| crystal | symmetry | system | functional | remark | volume per atom [A^3/atom] |
|---|---|---|---|---|---|
| Cd4Hg4SeTe7 | P3m1, No. 156 | (10-10) biaxial strain, ε = +0.8% | Stillinger-Weber (force field) | - | 33.3 |
| AgNb3 | Pm-3m, No. 221 | - | PBEsol | - | 17.3 |
| O9Pb3Ti2Zr | Pm, No. 6 | - | MACE-MPA-0+D3(BJ) (machine-learned potential) | - | 13.6 |
| CaO6SrTi2 | P4mm, No. 99 | (001) biaxial strain, ε = +1.2% | rigid-ion Morse (force field) | doubtful | 11.9 |
| InAl2N3 | P3m1 | -2% uniaxial strain along [1-100] | PET-MAD-S 1.6+D3(BJ) (machine-learned potential) | - | 11.8 |
| ordered WSe0.5Te1.5 | P3m1, No. 156 | (0001) biaxial strain, ε = -1.6% | rev-vdW-DF2 | - | 23.7 |
| GaInO6Y2 | R3, No. 146 | at a pressure of 4 GPa | PBEsol | - | 12.4 |
| Al2Nb | I4/mmm, No. 139 | - | PBEsol | - | 16.1 |